formula; space group; system; functional; average volume per atom [Å³/atom]
Cd3HgSTe3; P3m1; -1.5% uniaxial strain along [11-20]; r²SCAN+D4+SOC; 32.1
In3AuO6; P-1; -; r2SCAN; 12.4